Calculated properties

We ran r2SCAN+D3(BJ)-ATM on a (010)-oriented surface of SrVO3 (P21/m, No. 11) (7.9 Å thick film) and found that its largest local spin magnetic moment μ_spin is 0.810 μ_B.